First-principles data

Compound	Symmetry	Theory	Remark	Energy of mixing ΔE_mix (reference states: YCuC and LuCuC, both in space group P42/mmc) [meV atom⁻¹]
YLu3Cu4C4	I-42m	optPBE-vdW	doubtful: it includes the strain energy of another functional's geometry	0.791